Calculated properties

Q: What does PBEsol give for calcium lead selenide (CaPbSe2) (R-3m, no. 166)?
A: The enthalpy of formation is -1.27 eV atom⁻¹.

Q: What does PBEsol+D3(BJ) give for Li4SO3H4 (Pm, no. 6)?
A: The enthalpy of formation is -1.47 eV atom⁻¹.

Task: estimate the r²SCAN result for AgInSb2 (Pmm2).
Answer: enthalpy of formation 0.23 eV atom⁻¹

Q: What does PET-OMat-S (machine-learned potential) give for silver nickel phosphide (AgNiP) (P4/nmm, no. 129)?
A: The enthalpy of formation is -0.14 eV atom⁻¹.

Task: estimate the r²SCAN result for intermetallic MgZr2Sn (P4/mmm, no. 123).
Answer: enthalpy of formation -0.35 eV atom⁻¹

Task: estimate the PBEsol+D3(BJ) result for CdZnN4F4 (C2/m, no. 12).
Answer: enthalpy of formation -1.48 eV atom⁻¹

Task: estimate the BEEF-vdW result for gallium gold antimonide (GaAu2Sb) (R-3m, no. 166).
Answer: enthalpy of formation -0.06 eV atom⁻¹

Q: What does PBEsol give for argyrodite Li6PO5Br?
A: The enthalpy of formation is -2.21 eV atom⁻¹.

Q: What does PBEsol give for intermetallic ZrTiZn (I4mm, no. 107)?
A: The enthalpy of formation is -0.15 eV atom⁻¹.

Q: What does HSE06 give for intermetallic ZrAuCu (P-6m2, no. 187) (remark: doubtful: it includes the strain energy of another functional's geometry)?
A: The enthalpy of formation is -0.36 eV atom⁻¹.

Task: estimate the LDA result for intermetallic Ti2Au3 (C2/m, no. 12) (remark: doubtful: it includes the strain energy of another functional's geometry).
Answer: enthalpy of formation -0.36 eV atom⁻¹

Q: What does PBEsol give for TiRuGe (P63/mmc)?
A: The enthalpy of formation is -0.59 eV atom⁻¹.

Task: estimate the r²SCAN result for cubic barium fluoride (initial structure: fluorite).
Answer: enthalpy of formation -4.21 eV atom⁻¹
Experimentally, it has a formation enthalpy of -1207.1 kJ/mol (298 K).

Task: estimate the r²SCAN result for ZnMg3SeTe3 (Pm, no. 6).
Answer: enthalpy of formation -1.00 eV atom⁻¹

Task: estimate the LDA result for LaCu2SnGe (I4mm).
Answer: enthalpy of formation -0.50 eV atom⁻¹

Q: What does PBEsol give for Al2InP2As (I-4m2, no. 119)?
A: The enthalpy of formation is -0.40 eV atom⁻¹.

Q: What does PET-OMat-S (machine-learned potential) give for ordered Sc0.8Ga0.2N (I4/m, no. 87)?
A: The enthalpy of formation is -1.55 eV atom⁻¹.

Task: estimate the LDA result for rubidium cesium scandium selenide (RbCsSc2Se4) (P-6m2, no. 187).
Answer: enthalpy of formation -1.67 eV atom⁻¹

Q: What does PET-MAD-S 1.6 (machine-learned potential) give for intermetallic TaTiRu3 (Cmcm, no. 63)?
A: The enthalpy of formation is -0.48 eV atom⁻¹.

Task: estimate the PBEsol result for Zr4As3PTe2Se2 (P1, no. 1).
Answer: enthalpy of formation -1.05 eV atom⁻¹

Task: estimate the r2SCAN+SOC result for intermetallic Zr4Cu (I4/mmm, no. 139).
Answer: enthalpy of formation -0.06 eV atom⁻¹

Task: estimate the PET-OMat-S (machine-learned potential) result for Cu3Ge (Pm-3m).
Answer: enthalpy of formation 0.02 eV atom⁻¹

Task: estimate the r2SCAN+D3(BJ)-ATM+SOC result for ordered W0.5Mo0.5Si (Imm2, no. 44).
Answer: enthalpy of formation -0.16 eV atom⁻¹

Task: estimate the HSE06 result for Cd2Pb2S3Te (Cm, no. 8).
Answer: enthalpy of formation -0.53 eV atom⁻¹